When Ca2CrN3 (space group P-1) is calculated with r²SCAN, the theoretical density is 3.55 g/cm^3, the E_hull (compound itself excluded from the hull) is -14 meV/atom and the atomization energy per atom is 4.82 eV atom⁻¹.
Measurements on NaSbTe2 (cubic, Fm-3m) find a density of 5.24 g/cm³ (calculated from lattice parameters; quenched, metastable). We ran r²SCAN+rVV10 on NaSbTe2 (space group P-3m1, trigonal) and found that its theoretical density is 5.32 g/cm^3, its E_hull (compound itself excluded from the hull) is 9 meV/atom and its atomization energy per atom is 2.74 eV atom⁻¹.
When YPd4AuHg (space group Cmmm, orthorhombic) is calculated with r²SCAN, the theoretical density is 12.39 g/cm^3, the E_hull (compound itself excluded from the hull) is 60 meV/atom, the atomization energy per atom is 4.04 eV atom⁻¹ and the electronic density of states at the Fermi level N(EF) is 0.29 per eV per atom.
We ran r²SCAN on Gd8V7O24 (space group P-1, triclinic) and found that its theoretical density is 7.35 g/cm^3 and its E_hull (compound itself excluded from the hull) is 28 meV/atom.
We ran r²SCAN on Hf4TlC2Bi3 (space group P-3m1) and found that its theoretical density is 11.38 g/cm^3, its atomization energy per atom is 5.53 eV atom⁻¹ and its electronic density of states at the Fermi level N(EF) is 0.31 per eV per atom.
We ran r²SCAN+rVV10 on Ga12SbP11 (space group Cm) and found that its theoretical density is 4.34 g/cm^3, its E_hull (compound itself excluded from the hull) is 34 meV/atom and its atomization energy per atom is 3.71 eV atom⁻¹.
When PbMoO4 (I41/a) is measured, the density is 6950 kg/m³ (scheelite, 298 K). We ran r²SCAN on scheelite-type lead molybdenum oxide and found that its theoretical density is 6.79 g/cm^3, its E_hull (compound itself excluded from the hull) is -87 meV/atom and its atomization energy per atom is 5.28 eV atom⁻¹.
When SrZn4 (space group I4/mmm, tetragonal) is calculated with r²SCAN, the theoretical density is 5.79 g/cm^3, the E_hull (compound itself excluded from the hull) is 18 meV/atom, the atomization energy per atom is 1.78 eV atom⁻¹ and the electronic density of states at the Fermi level N(EF) is 0.48 per eV per atom.
When CuAl5O9 (space group P321, trigonal) is calculated with r²SCAN, the theoretical density is 4.38 g/cm^3, the E_hull (compound itself excluded from the hull) is 26 meV/atom and the atomization energy per atom is 6.00 eV atom⁻¹.
As measured, ZrSiTe (P4/nmm) has a density of 6.309 g/cm³ (tetragonal, X-ray density from lattice parameters). We ran r²SCAN on zirconium silicon telluride (ZrSiTe) (space group P4/nmm, tetragonal) and found that its theoretical density is 5.87 g/cm^3, its atomization energy per atom is 5.11 eV atom⁻¹ and its electronic density of states at the Fermi level N(EF) is 0.228 per eV per atom.
We ran r²SCAN+rVV10 on Sr2TeF2 (space group P-3m1) and found that its theoretical density is 4.69 g/cm^3, its E_hull (compound itself excluded from the hull) is 113 meV/atom and its atomization energy per atom is 4.89 eV atom⁻¹.
We ran r²SCAN on Co4AlB4 (space group Immm, orthorhombic) and found that its theoretical density is 6.74 g/cm^3, its E_hull (compound itself excluded from the hull) is 58 meV/atom, its atomization energy per atom is 5.50 eV atom⁻¹ and its electronic density of states at the Fermi level N(EF) is 0.35 per eV per atom.